Computed values

eta-AuSn4 (Ccce), (001) slab, 10.0 Å slab / PBEsol / work function: 4.3 eV
TaTi3Si4 (Pmmm), W incorporated on the Ta sublattice (W(Ta)), substitution level 1/4 / PBEsol / lattice constant a: 3.541 Å / lattice constant b: 4.319 Å / lattice constant c: 7.535 Å / mean distance from the doped site to its 12 nearest neighbours: 2.736 Å / change in volume per atom: -0.476 %
Cd8Zn3HgS2Se10 (P1) / r2SCAN / mean distance from Zn to its 4 nearest neighbours: 2.483 Å
HfSiO4 (Cmmm) / HSE06@PBE / calculated smallest direct gap: 3.819 eV
zincblende aluminum nitride, (110) slab, 6.2 Å slab / PBEsol / surface energy: 2.4 J/m²
RuIn2 (Fddd) / PBEsol / density of states within about 0.4 eV of the Fermi level: 0.214 states/eV per atom
R-Nb2O5 (C2/m), (110) surface, 3.7 Å film / PBEsol / electron affinity: 4.1 eV [measured: Nb2O5 (phase not stated): electron affinity = 4.33 eV]
ZnCdCu2F8 (I422) / PBEsol+U / net moment: 0.2 μB per atom
ScZrGa2 (Pmmm), (110) slab, 9.6 Å slab / PBEsol / density of states within about 0.2 eV of the Fermi level: 0.893 states/eV per atom
SnSi3O8 (P2) / PBEsol / shear modulus (Hill average): 151.2 GPa / Young's modulus (Hill average): 382.7 GPa / highest zone-centre vibration of the computed cell: 860.5 cm⁻¹ / energy of mixing from SnO2 and SiO2 in the Pbcn structure: 76.87 meV/atom / Poisson's ratio (Hill average): 0.266 / longitudinal speed of sound in a polycrystal: 9.483 km/s
V2CoNiSi8 (C2/m) / MACE-MPA-0 (machine-learned potential) / energy of formation: -0.3 eV per atom
Cu2O (Pn-3m), neutral O vacancy, 24-atom cell, Cu-rich / SevenNet-l3i5 (machine-learned potential) / defect formation energy: 0.8 eV